Computed values

HSE run on ZrO2 (Pca21), interstitial Fe finished: distance from the Fe atom to its nearest neighbour, O (charge -2) = 2.09 Å